Computed values

## Ti6HfAl (P-6m2), 1/1 superlattice
SCAN results
DOS near EF (about ±0.4 eV): 1.019 states/eV per atom